Simulation summary

adsorption structure of Mo(CO)6 on bare, non-hydroxylated m-WO3(001), molecular adsorption, coverage 0.92 nm⁻² by ωB97M-V//r2SCAN+rVV10 (remark: not checked against measurements) → adsorption energy, negative when adsorption is favourable -0.89 eV